[r²SCAN+rVV10] TlLaCu2O4 (P4/mmm, no. 123): V/N = 14.2 Å³ per atom
[DFT-PBE] Dy3InN (Pm-3m, no. 221): mass density = 9.16 g/cm³, ΔE vs. competing phases = -104 meV atom⁻¹, DOS at the Fermi level = 0.38 per eV per atom
[r²SCAN+U] YCr2O6 (P-31m, no. 162): net magnetic moment μ = 0.33 μB per atom
[r²SCAN+D4] NbSe2 (P-3m1, no. 164): net magnetic moment μ = 0.30 μB per atom